Simulation summary

[PBEsol on HSE06 geometries] diamond-cubic germanium, arsenic-vacancy complex (AsGe–VGe), at the measured lattice, charge 0, spin 1/2, about Cs symmetry, nucleus: Ge with 4 Ge at 2.45 to 2.46 Å, 4.18 Å from the atom with the most spin (remark: probably depends on the cell's size; sensitive to the k-mesh; rough, as it's sensitive to the k-mesh; the isotropic part lacks core polarization): isotropic hyperfine coupling A_iso of the ⁷³Ge nucleus = -4.95 MHz, ⁷³Ge axial hyperfine parameter b (defined by A∥ = a + 2b) = -1.62 MHz
[HSE] rutile GeO2 (space group P42/mnm), Cu on Ge's site, charge 0, spin 3/2, about Cs symmetry, nucleus: Ge with 6 O at 1.82 to 1.97 Å, 2.95 Å from the atom with the most spin (remark: the isotropic part lacks core polarization): isotropic hyperfine coupling A_iso of the ⁷³Ge nucleus = 4.26 MHz, ⁷³Ge axial hyperfine parameter b (defined by A∥ = a + 2b) = -0.11 MHz